DFT results

crystal; symmetry; system; method; formation energy [eV/atom]
Sr2NiO4; Fd-3m; -; r²SCAN+U; -1.76
Ba2.7Sr0.3V2O8; R-3m; random substitutional alloy; DFT (r2SCAN); -3.14
WO8P2; C2/m; -; r²SCAN+rVV10; -2.29
W0.381Pt0.619Se2; P-3m1; random substitutional alloy; r²SCAN+rVV10; -0.40
Sc0.125Lu0.875VO4; I4_1/amd; random substitutional alloy; DFT (r2SCAN); -3.23
TmErGeI2; R3m; -; r²SCAN+rVV10; -1.41
V0.5Ti0.5B2; P6/mmm; random alloy; DFT (r2SCAN); -0.94
ThS2Br2; P-1; -; r²SCAN+rVV10; -1.67
Cr2P5O16; P2/c; -; DFT (r2SCAN); -2.31
BiSb3Te6; Cm; -; r²SCAN+rVV10; -0.17
CaRu0.5Rh0.5O3; Pnma; random alloy; DFT (r2SCAN); -2.01
ZnMn2Te4; Fd-3m; -; r²SCAN+rVV10; -0.45
TaWSeS3; Pm; -; r²SCAN+rVV10; -0.98
AlSb0.891P0.109; F-43m; random alloy; r²SCAN+rVV10; -0.27
W0.143Mo0.857Se2; R3m; random substitutional alloy; r²SCAN+rVV10; -0.73
PtSe2F; P-1; -; r²SCAN+rVV10; -0.76